Task: estimate the r²SCAN+rVV10 result for Cd5Se4S (space group P3m1).
Answer: theoretical direct gap E_g^dir 1.07 eV